Computed values

formula; symmetry; method; remark; result
K3CoF6 (potassium hexafluorocobaltate(III)); Fm-3m; HSE06, on the structure from r2SCAN; -; electronic permittivity in HSE06 2.09
fluorite-type NbH2; Fm-3m; isotropic Eliashberg theory in PBEsol; -; superconducting temperature by isotropic Eliashberg theory 0.4 K
Al1 Ni2 Zr1; Fm-3m; DFT (r2SCAN); -; "density 6.95 g/cm³; energy above competing phases 31 meV/atom; cohesive energy 5.25 eV/atom; states at Fermi level 0.78 per eV per atom"
L10 PtZn; -; isotropic Eliashberg theory in PBEsol; -; superconducting temperature by isotropic Eliashberg theory 0.0 K
Ag1 H2 Zr2; I4/mmm; anisotropic Eliashberg theory in PBEsol; -; superconducting temperature by anisotropic Eliashberg theory 3.2 K
Ag1 K2 S4 Ta1; Fddd; r2SCAN+rVV10; -; formation energy -1.2 eV/atom
KLiTe; P63/mmc; r2SCAN+rVV10; -; formation energy -1.2 eV/atom
H3 Li1 Ni1; Pm-3m; DFT (r2SCAN); the magnetic order is undecided; magnetic moment 0.0 μB/atom